Calculated properties

- LaYIn6 in P4/mmm: LDA density of states within about 0.4 eV of the Fermi level 0.452 states/eV per atom
- MgPd2Cu in P4/mmm, neutral carbon at an interstitial site, 32-site supercell: HSE06 density of states within about 0.4 eV of the Fermi level 0.218 states/eV per atom